At the MVS level, divanadium pentasulfide (V2S5) (Pmmn, no. 59) shows an E_onset (α = 10 μm⁻¹) of 1.113 eV, a reflectance at 589 nm of 26.58 %, an index of refraction at 589 nm of 3.033, an extinction coefficient at 589 nm of 0.508, an index of refraction at 193 nm of 1.110 and an extinction coefficient at 193 nm of 1.403.

According to DFT (PBEsol), TiZnMgO4 (Cm, no. 8) has an E_onset (α = 10 μm⁻¹) of 3.242 eV, a reflectance at 589 nm of 16.32 %, an index of refraction at 589 nm of 2.356, an extinction coefficient at 589 nm of 0.000, an index of refraction at 193 nm of 1.811 and an extinction coefficient at 193 nm of 1.320.

According to DFT (PBEsol), LiNbO3-type zinc metagermanate (R3c, no. 161) (-2.4% biaxial strain parallel to (11-20), zero out-of-plane strain) has an E_onset (α = 10 μm⁻¹) of 3.962 eV, a reflectance at 589 nm of 14.24 %, an index of refraction at 589 nm of 2.212, an extinction coefficient at 589 nm of 0.002, an index of refraction at 193 nm of 2.366 and an extinction coefficient at 193 nm of 0.671.

When O2 (solid) at ambient pressure is measured, the refractive index is 1.25 (4 K). According to r2SCAN+D4, oxygen (O) (P4_2/mnm, no. 136) (at p = 4 GPa) has an E_onset (α = 10 μm⁻¹) of 6.457 eV, a reflectance at 589 nm of 3.767 %, an index of refraction at 589 nm of 1.482, an extinction coefficient at 589 nm of 0.000, an index of refraction at 193 nm of 1.962 and an extinction coefficient at 193 nm of 0.138.